Simulation summary

compound; symmetry; theory; net magnetic moment [μB/atom]
MnOF2; P-1; r2SCAN+U+rVV10; 0.0
K2NiBr2Cl2; Fmmm; r2SCAN+U+rVV10; 0.0
MnFeGa12; Pm; r2SCAN; 0.0
Ba8As3P2; P2/m; r2SCAN+rVV10; 0.0